1. indium iron fluoride (InFeF6) (space group P-1, No. 2), ε_[11-20] = -1.5%, uniaxial: r²SCAN max. Γ phonon freq. (computed cell) 609.6 1/cm, highest spin moment of any atom 4.189 Bohr magnetons
2. Ga2SSe2 (space group Cc, No. 9): optB88-vdW (remark: doubtful: it includes the strain energy of another functional's geometry) E_f -0.65 eV per atom